First-principles data

Q: What does LAK on r2SCAN+rVV10 geometries give for γ-InSe (R3m) with Cl on 2% of the Se sites (3.4×10²⁰ cm⁻³) (bulk layered crystal, periodic array of neutral dopants, site beside 3 In (in its layer's upper half, along z), at the undoped r2SCAN+rVV10 lattice, no spin-orbit coupling) (remark: the same calculation in HSE06 missed its lab check; the sampled k-points may miss some valleys)?
A: The optical effective mass of the electrons is 0.344 m_e and the unscreened plasma energy is 1.17 eV.